First-principles data

m-zirconia, defect pair of silicon incorporated on the zirconium sublattice and germanium incorporated on the zirconium sublattice, lowest-energy configuration for each charge state
functional: HSE06 hybrid DFT
remark: not checked against measurements
lowest principal value of the elastic dipole (positive if it expands the crystal) (charge 0): -18.3 eV
middle principal value of the elastic dipole (positive if it expands the crystal) (charge 0): -5.1 eV
highest principal value of the elastic dipole (positive if it expands the crystal) (charge 0): 1.5 eV

cubic yttrium oxide, defect pair of germanium incorporated on the yttrium sublattice and aluminum incorporated on the yttrium sublattice, lowest-energy configuration for each charge state
functional: r2SCAN meta-GGA
remark: not checked against measurements
lowest principal value of the elastic dipole (positive if it expands the crystal) (charge +1, Fermi level at the valence band top): -28.6 eV
middle principal value of the elastic dipole (positive if it expands the crystal) (charge +1, Fermi level at the valence band top): -23.5 eV
highest principal value of the elastic dipole (positive if it expands the crystal) (charge +1, Fermi level at the valence band top): -13.8 eV

rutile tin dioxide (P4_2/mnm), gold interstitial, in the most stable geometry along its diffusion pathway
functional: r2SCAN meta-GGA
remark: not checked against measurements
lowest principal value of the elastic dipole (positive if it expands the crystal) (charge +3, Fermi level at the valence band top): 12.4 eV
middle principal value of the elastic dipole (positive if it expands the crystal) (charge +3, Fermi level at the valence band top): 20.6 eV
highest principal value of the elastic dipole (positive if it expands the crystal) (charge +3, Fermi level at the valence band top): 29.3 eV

2H-aluminum nitride, defect pair of yttrium incorporated on the aluminum sublattice and magnesium incorporated on the aluminum sublattice, lowest-energy configuration for each charge state
functional: HSE06 hybrid DFT
remark: not checked against measurements
lowest principal value of the elastic dipole (positive if it expands the crystal) (charge 0): 14.4 eV
middle principal value of the elastic dipole (positive if it expands the crystal) (charge 0): 25.3 eV
highest principal value of the elastic dipole (positive if it expands the crystal) (charge 0): 26.5 eV